{"formula": "Ta2Ir6B", "sg": "Fm-3m, #225", "xc": "Eliashberg theory (on r2SCAN's linear response, with PBEsol's spin-orbit correction)", "product λ⟨ω²⟩ of EPC constant and mean square phonon frequency [meV²]": 118, "Allen-Dynes logarithmic average frequency ω_ln (r2SCAN, any SOC correction included) [meV]": 13.3}
{"formula": "MoZn3", "sg": "Pm-3m", "xc": "r²SCAN", "product λ⟨ω²⟩ of EPC constant and mean square phonon frequency [meV²]": 63, "Allen-Dynes logarithmic average frequency ω_ln (r2SCAN, any SOC correction included) [meV]": 21.1}
{"formula": "Sr2CaRh", "sg": "Cmcm, #63", "xc": "r²SCAN", "product λ⟨ω²⟩ of EPC constant and mean square phonon frequency [meV²]": 20.9, "Allen-Dynes logarithmic average frequency ω_ln (r2SCAN, any SOC correction included) [meV]": 8.2}
{"formula": "YMoB3", "sg": "P21/m, #11", "xc": "r²SCAN", "product λ⟨ω²⟩ of EPC constant and mean square phonon frequency [meV²]": 471, "Allen-Dynes logarithmic average frequency ω_ln (r2SCAN, any SOC correction included) [meV]": 35.2}